Calculated properties

## orthorhombic Al$_4$BSb$_5$ (Imm2, orthorhombic)
PET-OMAD-S (machine-learned potential) results
ΔE$_f$: 0.05 eV atom⁻¹